DFT results

We ran r2SCAN+rVV10 on (2,4-dimethylpentadienyl)(ethylcyclopentadienyl)ruthenium adsorbed on β-Si3N4(0001) with 6.0 F and 6.0 NH per nm² (non-dissociative adsorption, θ = 0.67 nm⁻²) (remark: not checked against measurements) and found that its adsorption energy, defined as E(adsorbate/surface) − E(surface) − E(free adsorbate) is -0.67 eV.
We ran RPBE//rev-vdW-DF2 on H2 adsorbed on Ir(111) precovered with 5.8 I per nm² (1.03 nm² cell) (remark: the same calculation in rev-vdW-DF2 missed its lab check on clean surfaces; an adsorbed state may be short-lived; only a state on top of the layer, and a chemisorbed one may have been missed) and found that its energy of adsorption (negative = exothermic) is 0.04 eV.
When adsorbed CH2CHCHO on Ru(0001) is calculated with RPBE//rev-vdW-DF2 (remark: the same calculation in rev-vdW-DF2 missed its lab check), the energy of adsorption (negative = exothermic) is -1.05 eV and the formation energy referenced to gas-phase CH4, H2O and H2 is 3.78 eV.
When NH2 adsorbed on bare α-quartz SiO2(0001), closed by siloxane bridges (coverage 0.70 per nm², intact) is calculated with RPBE-D3//r2SCAN+rVV10 (remark: not checked against measurements), the adsorption energy, defined as E(adsorbate/surface) − E(surface) − E(free adsorbate) is -0.17 eV.
When TaCl5 on hydroxyl-covered monoclinic HfO2 (-111) with μ1-OH, bridging OH and H2O densities of 2.3, 2.3 and 2.3 nm⁻², respectively (non-dissociative adsorption, θ = 0.76 nm⁻²) is calculated with rev-vdW-DF2//r2SCAN+rVV10 (remark: not checked against measurements; a bond of the surface opens), the adsorption energy, defined as E(adsorbate/surface) − E(surface) − E(free adsorbate) is -2.18 eV.
We ran r2SCAN+rVV10//rev-vdW-DF2 on Mo(C6H6)2 on O/Mo(110) at an O precoverage of 4.6 atoms/nm² (cell cross-section 1.75 nm^2) (remark: the same calculation in rev-vdW-DF2 missed its lab check on clean surfaces) and found that its energy of adsorption (negative = exothermic) is -2.12 eV and its change in adsorbate binding energy from the clean surface (positive = weakened, negative = strengthened) is 0.15 eV.
We ran RPBE-D3//r2SCAN+rVV10 on CH2 adsorbed on clean Si(100)-(2×2), primitive cell, buckled dimers (non-dissociative adsorption, θ = 0.85 nm⁻²) (remark: the same calculation in r2SCAN+rVV10 missed its lab check) and found that its adsorption energy, defined as E(adsorbate/surface) − E(surface) − E(free adsorbate) is -4.54 eV.
We ran vdW-DF2 on H2O(ads) on clean Re(0001) (non-dissociative adsorption, θ = 0.95 nm⁻²) (remark: the same calculation in r2SCAN+rVV10 missed its lab check) and found that its adsorption energy, defined as E(adsorbate/surface) − E(surface) − E(free adsorbate) is -0.41 eV.
When CH4 adsorbed on the (100) facet of RuAl with Al as the terminating layer is calculated with rev-vdW-DF2 (remark: this method missed its lab check), the energy of adsorption (negative = exothermic) is -0.12 eV.
We ran rev-vdW-DF2 on adsorbed HCOOH on Ni(111) (remark: this method missed its lab check) and found that its energy of adsorption (negative = exothermic) is -0.67 eV and its formation energy referenced to gas-phase H2O, CH4 and H2 is 1.30 eV.
When HCN-adsorbed hydroxylated α-Al2O3 (0001) surface, 15.3 bridging OH groups/nm² (non-dissociative adsorption, θ = 0.73 nm⁻²) is calculated with rev-vdW-DF2//r2SCAN+rVV10 (remark: not checked against measurements), the adsorption energy, defined as E(adsorbate/surface) − E(surface) − E(free adsorbate) is -0.39 eV.
When MgCp2 adsorbed on bare anatase TiO2(101) (coverage 0.86 per nm², intact) is calculated with rev-vdW-DF2//r2SCAN+rVV10 (remark: not checked against measurements; partly dissociated, with a bond stretched by over 18%), the adsorption energy, defined as E(adsorbate/surface) − E(surface) − E(free adsorbate) is -1.05 eV.
When H2O/CoSi2(111) (Si termination, SiCl precoverage 5.4 nm⁻²) (cell cross-section 1.12 nm^2) is calculated with RPBE//rev-vdW-DF2 (remark: the same calculation in rev-vdW-DF2 missed its lab check on clean surfaces), the energy of adsorption (negative = exothermic) is -0.03 eV and the change in adsorbate binding energy from the clean surface (positive = weakened, negative = strengthened) is 0.00 eV.
When SiMe3(NMe2) adsorbed on bare α-MoO3(010) (non-dissociative adsorption, θ = 0.77 nm⁻²) is calculated with RPBE-D3//r2SCAN+rVV10 (remark: not checked against measurements; the gap nearly closes, so it's sensitive to the cell and method; at best metastable, as a reacted form is lower in r2SCAN+rVV10), the adsorption energy, defined as E(adsorbate/surface) − E(surface) − E(free adsorbate) is -0.70 eV.
We ran r2SCAN+rVV10//rev-vdW-DF2 on the CH3OH adsorbate on a Sc/Si-terminated ScSi(010) slab (bulk axes c < a < b) (remark: the same calculation in rev-vdW-DF2 missed its lab check; the program warned about an electronic state) and found that its energy of adsorption (negative = exothermic) is -1.02 eV and its formation energy referenced to gas-phase CH4, H2O and H2 is 0.26 eV.
We ran optB88-vdW//rev-vdW-DF2 on CH3C(CH2)CH3 adsorbed on the (110) facet of Al3Ti with Al as the terminating layer (remark: the same calculation in rev-vdW-DF2 missed its lab check) and found that its energy of adsorption (negative = exothermic) is -0.58 eV and its ΔE_form (ref. CH4(g) and H2(g)) is 2.69 eV.
When H2O adsorbed on bare Ta(110) (coverage 0.81 per nm², intact) is calculated with RPA@PBEsol//r2SCAN+rVV10 (remark: not checked against measurements; at best metastable, as a reacted form is lower in r2SCAN+rVV10), the adsorption energy, defined as E(adsorbate/surface) − E(surface) − E(free adsorbate) is -0.57 eV.
We ran vdW-DF2 on isobutene adsorbed on bare Cu(111) (non-dissociative adsorption, θ = 1.14 nm⁻²) (remark: the same calculation in r2SCAN+rVV10 missed its lab check) and found that its adsorption energy, defined as E(adsorbate/surface) − E(surface) − E(free adsorbate) is -0.40 eV.
We ran optB88-vdW//rev-vdW-DF2 on H2 on Cl/Rh(111) at an Cl precoverage of 7.0 atoms/nm² (cell cross-section 1.01 nm^2) (remark: the same calculation in rev-vdW-DF2 missed its lab check on clean surfaces) and found that its energy of adsorption (negative = exothermic) is -0.05 eV.
We ran r2SCAN+rVV10//rev-vdW-DF2 on C2H4/Ti5Si3(0001) with mixed Si/Ti termination (remark: the same calculation in rev-vdW-DF2 missed its lab check; run without spin, with rev-vdW-DF2's change with spin added; the program warned about an electronic state) and found that its energy of adsorption (negative = exothermic) is -2.11 eV and its ΔE_form (ref. CH4(g) and H2(g)) is 0.50 eV.
We ran r2SCAN+rVV10//rev-vdW-DF2 on Al(N(CH3)2)2(EtCp) adsorbed on Al/Ir-terminated IrAl(110) (remark: the same calculation in rev-vdW-DF2 missed its lab check) and found that its energy of adsorption (negative = exothermic) is -4.18 eV and its reaction energy to form it from solid aluminum and gaseous CH4, NH3 and H2 is 7.52 eV.
When adsorbed SiF4 on W(110) is calculated with r2SCAN+rVV10//rev-vdW-DF2 (remark: the same calculation in rev-vdW-DF2 missed its lab check), the energy of adsorption (negative = exothermic) is -0.32 eV and the formation energy referenced to gas-phase HF, SiH4 and H2 is -5.86 eV.
When NO on the hydroxylated (111) surface of cubic bixbyite Y2O3, 3.1 bridging OH nm⁻² (non-dissociative adsorption, θ = 0.52 nm⁻²) is calculated with HSE06-D3//r2SCAN+rVV10 (remark: not checked against measurements), the adsorption energy, defined as E(adsorbate/surface) − E(surface) − E(free adsorbate) is -0.47 eV.
When HCHO/NiSi(111) with mixed Ni/Si termination is calculated with rev-vdW-DF2 (remark: this method missed its lab check), the energy of adsorption (negative = exothermic) is -2.24 eV and the formation energy referenced to gas-phase CH4, H2O and H2 is 0.10 eV.
When SiH3(NiPr2)/fluorinated β-Ga2O3(010) (F_t 2.9 nm⁻², F_br 8.7 nm⁻²) (non-dissociative adsorption, θ = 0.73 nm⁻²) is calculated with HSE06-D3//r2SCAN+rVV10 (remark: not checked against measurements; the surface is metastable, as it has a lower form; at best metastable, as a reacted form is lower in r2SCAN+rVV10), the adsorption energy, defined as E(adsorbate/surface) − E(surface) − E(free adsorbate) is -1.35 eV.
When ZnEt2 adsorbed on hydroxylated bixbyite In2O3(111), with 3.4 bridging OH per nm² (non-dissociative adsorption, θ = 0.56 nm⁻²) is calculated with RPBE-D3//r2SCAN+rVV10 (remark: not checked against measurements; at best metastable, as a reacted form is lower in r2SCAN+rVV10; a bond of the surface opens), the adsorption energy, defined as E(adsorbate/surface) − E(surface) − E(free adsorbate) is -0.54 eV.
When AlCl3 adsorbed on hydroxylated tetragonal SrTiO3(001), SrO-ended, with 3.3 OH that bridge two Sr and 3.3 lattice OH per nm² (coverage 0.83 per nm², intact) is calculated with HSE06-D3//r2SCAN+rVV10 (remark: not checked against measurements; the real surface's reconstruction is left out; counts from the monomer, though the vapour can be largely dimers; the surface is metastable, as it has a lower form), the adsorption energy, defined as E(adsorbate/surface) − E(surface) − E(free adsorbate) is -4.51 eV.